Simulation summary

HSE06 gives the tetragonal VIr(101) surface (17.4 Å thick film) a calculated band gap of 0.0 eV.
HSE06 predicts that Zr4Pt2Pd2Al3Ga (Imm2) has a calculated band gap of 0.0 eV.